We ran AM05 on ordered Sn0.5Ge2.5V2 [I-4] and found that its near-Fermi-level density of states (DOS, window half-width ≈ 0.2 eV) is 0.917 states/eV per atom.

We ran GGA-PBEsol on LaMoGe3 [P63/mmc] and found that its near-Fermi-level density of states (DOS, window half-width ≈ 0.2 eV) is 0.378 states/eV per atom.

When Zr2Ti2NbN5 [C2/m] (-3% (001) biaxial strain) is calculated with LDA (VWN), the near-Fermi-level density of states (DOS, window half-width ≈ 0.2 eV) is 0.378 states/eV per atom.

We ran GGA-PBEsol on Co3PdTe4 [P2/m] (-3.6% (100) biaxial strain) (remark: doubtful) and found that its near-Fermi-level density of states (DOS, window half-width ≈ 0.2 eV) is 0.929 states/eV per atom.

We ran GGA-PBEsol on L12 Ni3Pt and found that its near-Fermi-level density of states (DOS, window half-width ≈ 0.2 eV) is 1.609 states/eV per atom, its average band velocity magnitude at E_F is 2.583 10⁵ m/s, its spin polarization around the Fermi energy is -62.65 % and its maximum local spin moment is 0.724 μ_B.

When IrCu2 [I4/mmm] is calculated with GGA-PBE, the near-Fermi-level density of states (DOS, window half-width ≈ 0.2 eV) is 0.896 states/eV per atom and the average band velocity magnitude at E_F is 3.747 10⁵ m/s.

We ran GFN1-xTB (tight binding) on ZrWS2 [Pmm2] (-3% strain along the [010] axis, no transverse cell relaxation) (remark: doubtful: it relaxed to a cell whose proportions differ from the given one's by over 8%) and found that its near-Fermi-level density of states (DOS, window half-width ≈ 0.2 eV) is 0.829 states/eV per atom, its average band velocity magnitude at E_F is 2.179 10⁵ m/s, its energy difference ΔE with respect to the unstrained lattice is 10.06 meV per atom and its uniaxial normal stress (compression negative) is -5.895 GPa.

When TiBiSc2O6 [R32] is calculated with GGA-PBE (remark: doubtful), the near-Fermi-level density of states (DOS, window half-width ≈ 0.2 eV) is 0.272 states/eV per atom and the spin polarization around the Fermi energy is 28.57 %.

When Ta2TiVC4 [C2/m] (+2% strain along the [010] axis, no transverse cell relaxation) is calculated with GGA-PBE, the near-Fermi-level density of states (DOS, window half-width ≈ 0.2 eV) is 0.418 states/eV per atom.

We ran GGA-PBEsol on HfZrSiGe [Pm] and found that its near-Fermi-level density of states (DOS, window half-width ≈ 0.2 eV) is 0.296 states/eV per atom.

We ran GGA-PBEsol on Ba2OsAlO6 [Fm-3m] (remark: not the ground state) and found that its near-Fermi-level density of states (DOS, window half-width ≈ 0.2 eV) is 0.294 states/eV per atom, its spin polarization around the Fermi energy is 17.17 %, its Hill-averaged shear modulus G_H is 98.09 GPa, its E_VRH is 247.5 GPa, its second-order elastic constant C11 is 267.8 GPa and its second-order elastic constant C12 is 126.0 GPa.

When ZrTi2N3 [I4/mmm] (-1.5% uniaxial strain along [100]) is calculated with GGA-PBEsol, the near-Fermi-level density of states (DOS, window half-width ≈ 0.2 eV) is 0.370 states/eV per atom, the energy difference ΔE with respect to the unstrained lattice is 3.171 meV per atom and the uniaxial normal stress (compression negative) is -6.584 GPa.

When CoPtNi2Si4 [Pm] (-2% (001) biaxial strain) is calculated with r²SCAN, the near-Fermi-level density of states (DOS, window half-width ≈ 0.2 eV) is 0.282 states/eV per atom, the energy difference ΔE with respect to the unstrained lattice is 11.68 meV per atom and the mean biaxial stress (tension positive) is -7.529 GPa.

We ran GGA-PBE on ordered Hf1.5Zr1.5N2 [C2/m] (-1.5% uniaxial strain parallel to [001]) and found that its near-Fermi-level density of states (DOS, window half-width ≈ 0.2 eV) is 0.414 states/eV per atom, its energy difference ΔE with respect to the unstrained lattice is 3.240 meV per atom and its uniaxial normal stress (compression negative) is -4.654 GPa.

When SrZn2As2 [P4/nmm] is calculated with GGA-PBE, the near-Fermi-level density of states (DOS, window half-width ≈ 0.2 eV) is 0.255 states/eV per atom.

We ran GGA-PBE on MgLa2WO6 [R-3] (+2.4% (11-20) biaxial strain) and found that its near-Fermi-level density of states (DOS, window half-width ≈ 0.2 eV) is 0.583 states/eV per atom, its energy difference ΔE with respect to the unstrained lattice is 10.08 meV per atom and its mean biaxial stress (tension positive) is 4.902 GPa.